{"formula": "RuBiAs(010) slab", "sg": "No. 14", "case": "9.7 Å film", "xc": "r2SCAN meta-GGA", "electronic DOS in a window of about ±0.2 eV centered on the Fermi energy [states/eV per atom]": 0.420}
{"formula": "SrAg2GaS4", "sg": "I-42m", "xc": "r2SCAN meta-GGA", "electronic DOS in a window of about ±0.2 eV centered on the Fermi energy [states/eV per atom]": 0.352}
{"formula": "YTiIr2Al(100) slab", "sg": "No. 119", "case": "6.0 Å film", "xc": "r2SCAN meta-GGA", "electronic DOS in a window of about ±0.2 eV centered on the Fermi energy [states/eV per atom]": 0.486}
{"formula": "MnP-type FeAs(001) slab", "case": "5.9 Å film", "xc": "DFT (PBEsol)", "remark": "not the ground state", "electronic DOS in a window of about ±0.2 eV centered on the Fermi energy [states/eV per atom]": 1.082, "spin polarisation in the vicinity of the Fermi level [%]": -41.25, "maximum local spin moment [μB]": 1.940}
{"formula": "Mn3N", "sg": "No. 187", "xc": "r2SCAN meta-GGA", "electronic DOS in a window of about ±0.2 eV centered on the Fermi energy [states/eV per atom]": 0.658, "average band velocity magnitude at E_F [10⁵ m/s]": 3.415}
{"formula": "BaIrO5(010) slab", "sg": "No. 2", "case": "11.6 Å film", "xc": "r2SCAN+D3(BJ)", "electronic DOS in a window of about ±0.2 eV centered on the Fermi energy [states/eV per atom]": 0.577}
{"formula": "Sc2SbTe(11-20) slab", "sg": "No. 194", "case": "6.1 Å film", "xc": "HSE06 hybrid DFT", "electronic DOS in a window of about ±0.2 eV centered on the Fermi energy [states/eV per atom]": 0.473}
{"formula": "Y2Rh2Zn(100) slab", "sg": "No. 71", "case": "10.2 Å film", "xc": "optB88-vdW", "remark": "doubtful", "electronic DOS in a window of about ±0.2 eV centered on the Fermi energy [states/eV per atom]": 0.530}
{"formula": "Ca3PdCu", "case": "film with its surfaces parallel to the (010) planes, about 8 Å thick (on the ordered crystal's own axes)", "xc": "r2SCAN meta-GGA", "electronic DOS in a window of about ±0.2 eV centered on the Fermi energy [states/eV per atom]": 0.541}
{"formula": "Rb2TcCl2I4(110) slab", "sg": "No. 12", "case": "6.1 Å film", "xc": "HSE06 hybrid DFT", "remark": "doubtful: the run may have ended in a false, metastable or unconverged electronic or spin state", "electronic DOS in a window of about ±0.2 eV centered on the Fermi energy [states/eV per atom]": 0.459}
{"formula": "CaPdPtGe2(100) slab", "sg": "No. 119", "case": "4.3 Å film", "xc": "DFT (PBEsol)", "electronic DOS in a window of about ±0.2 eV centered on the Fermi energy [states/eV per atom]": 0.652}
{"formula": "Sc3Se(001) slab", "sg": "No. 63", "case": "8.5 Å film", "xc": "HSE06 hybrid DFT", "electronic DOS in a window of about ±0.2 eV centered on the Fermi energy [states/eV per atom]": 0.729}
{"formula": "CuGeSiP3", "sg": "Cm", "case": "(010) surface, 5.6 Å film", "xc": "DFT-LDA", "electronic DOS in a window of about ±0.2 eV centered on the Fermi energy [states/eV per atom]": 0.373}
{"formula": "Ca5Ag4Zn", "case": "film with its surfaces parallel to the (101) planes, about 7 Å thick ({510} on the underlying cubic axes), with Cu for the outermost Ag", "xc": "HISS+SOC", "electronic DOS in a window of about ±0.2 eV centered on the Fermi energy [states/eV per atom]": 0.442}
{"formula": "MoNi2(001) slab", "sg": "No. 63", "case": "6.2 Å film", "xc": "MS1", "electronic DOS in a window of about ±0.2 eV centered on the Fermi energy [states/eV per atom]": 0.784}
{"formula": "ZrNi5B2", "sg": "Immm", "xc": "HISS", "electronic DOS in a window of about ±0.2 eV centered on the Fermi energy [states/eV per atom]": 0.253}